Calculated properties

Calculations on Mo3W5 [R32, rhombohedral] with PBEsol (remark: without LO-TO splitting) yield a highest-frequency Γ mode without LO–TO splitting of 280 cm⁻¹.
With MACE-MPA-0 (machine-learned potential), we obtain for AgPtY [Cmcm, orthorhombic] (remark: without LO-TO splitting) a highest-frequency Γ mode without LO–TO splitting of 148 cm⁻¹.
Calculations on Nb2TaAs [I-4, tetragonal] with PET-OMAD-S (machine-learned potential) (remark: without LO-TO splitting) yield a highest-frequency Γ mode without LO–TO splitting of 273 cm⁻¹.
Calculations on ZrYSe3 [P2_1/m, monoclinic] with PBEsol (remark: without LO-TO splitting) yield a highest-frequency Γ mode without LO–TO splitting of 237 cm⁻¹.
With PBEsol, we obtain for Zn3HgCdTe5 [Cm, monoclinic] (remark: without LO-TO splitting) a highest-frequency Γ mode without LO–TO splitting of 184 cm⁻¹.
With EAM (force field), we obtain for MoW5Ta [Fmm2, orthorhombic] (remark: without LO-TO splitting) a highest-frequency Γ mode without LO–TO splitting of 254 cm⁻¹.
Calculations on aluminium thiophosphate [C2/m, monoclinic] with rVV10 (remark: without LO-TO splitting) yield a highest-frequency Γ mode without LO–TO splitting of 569 cm⁻¹.
Calculations on RuWTi2 [P4/mmm, tetragonal] with PBEsol (remark: without LO-TO splitting) yield a highest-frequency Γ mode without LO–TO splitting of 334 cm⁻¹.